formula & space group & case & theory & remark & result \\
\hline
TiV2CrC4 & No. 160 & - & SevenNet-l3i5 (machine-learned potential) & - & wavenumber of the lowest-lying optical phonon at the Brillouin zone centre (negative if imaginary) 87.02 cm⁻¹ \\
MoMnRuZn & No. 216 & - & rVV10 & doubtful: it includes the strain energy of another functional's geometry & ΔEf 0.1 eV per atom \\
Cs2NiBr5 & P4/mmm & - & HSE06 & - & GH 5.92 GPa; VRH-averaged elastic modulus E 14.84 GPa; highest phonon frequency at q = 0 for the cell used in the calculation 273.0 cm⁻¹; maximum local spin moment 1.137 Bohr magnetons; ν_VRH 0.253; polycrystalline P-wave velocity 2.142 km/s \\
Co3CuInSn & P3m1 & - & PBEsol & - & ΔEf 0.1 eV per atom \\
Ti3Mo2C2N3 & No. 160 & at a pressure of 16 GPa & WC & - & density of electronic states g(E) within roughly 0.2 eV on either side of the Fermi level 0.416 states/eV per atom \\
Hf3In5 & No. 47 & - & SevenNet-l3i5 (machine-learned potential) & - & volume 22 A^3/atom \\
Ba4CuAgAu2O8 & No. 139 & at a pressure of 7.5 GPa & r2SCAN & - & volume 16 A^3/atom \\
Ca2Ni2Al & Immm & - & r2SCAN & - & ΔEf -0.3 eV per atom \\